First-principles data

DFT-PBEsol predicts that ordered Ga0.5Al0.5P (R3m, rhombohedral) (using the GaAlAs2 cell parameters) has a direction-averaged hole mass mh (harmonic mean) of 0.212 m₀. HSE06+D3 gives C6H6In2F2O4 (P-1, triclinic) (0.5 GPa) (remark: doubtful) a direction-averaged hole mass mh (harmonic mean) of 3.562 m₀.